Calculated properties

When W4NbMoGe4Si8 (space group Amm2) is calculated with DFT (r2SCAN), the density of states within about 0.4 eV of the Fermi level is 0.218 states/eV per atom and the energy of mixing from W2MoGe2Si4 and W2NbGe2Si4 in the Fmm2 structure is 1.778 meV/atom.
When a neutral Ru-on-Co antisite (next to 7 Si) in Ru3Co5Si8 (space group R3) (32-atom cell) is calculated with r2SCAN+rVV10, the density of states within about 0.4 eV of the Fermi level is 0.248 states/eV per atom, the spin polarisation near the Fermi level is -20.66 %, the net spin moment of the cell is 7.003 μB and the largest spin moment on one atom is 0.975 μB.